* GaN, defect pair of a Mn-on-Ga substitution and a Cd-on-Ga substitution, charge 0, spin 3/2, about Cs symmetry, nucleus: Ga with 4 N at 1.94 to 1.97 Å, 3.17 Å from the atom with the most spin, mean of 2 alike: r2SCAN on HSE06 geometries (remark: the isotropic part lacks core polarization; in a test radical the isotropic part was over 25% off the all-electron value) A_iso(⁶⁹Ga) 14.4 MHz, Ga-69 dipolar hyperfine constant A_dip (A∥ = A_iso + 2A_dip) 0.80 MHz